Calculated properties

When a 2D sheet of CrGeTe3 (R-3) (1 layer) is calculated with PBE+D3(BJ), the E_form is -0.07 eV/atom. We ran DFT (PBE) on the (010) surface of AlCu3In2O6 (C2/m) (14.4 Å film) and found that its ionization potential is 4.17 eV. We ran r2SCAN meta-GGA on AlAsGaN (R3m) and found that its unit-cell parameter a is 3.590 angstrom, its unit-cell parameter c is 17.82 angstrom, its crystallographic density Dx is 4.647 g/cm³, its average nearest-neighbor distance ⟨dNN⟩ is 2.058 angstrom and its minimum interatomic distance is 1.871 angstrom. We ran HSE06@PBE on a neutral Pt monovacancy (next to 6 S) in a sheet of Pt4S7Se (36-atom cell) (remark: doubtful) and found that its conduction band minimum below the vacuum level is 6.11 eV. We ran DFT-LDA on a Ga atom occupying a Si lattice site in C2SiW (R3m) (1 in 7) (remark: doubtful: it includes the strain energy of another functional's geometry) and found that its substitution energy is 1.13 eV. We ran DFT (PBEsol) on a N atom occupying an O lattice site (4-fold site) in yttrium orthoniobate (P2/c) (6.25% N) and found that its M_tot per cell is 1 μB and its maximum local spin moment is 0.455 μB. We ran PBE+D4 on a 2D sheet of Sb2SeTe2 (R3m) (1 layer) (remark: doubtful) and found that its conduction band minimum below the vacuum level is 4.55 eV. We ran r2SCAN+D4 on the (11-20) surface of rhombohedral tetraaluminium tricarbide (8.3 Å film) and found that its conduction band minimum below the vacuum level is 3.69 eV.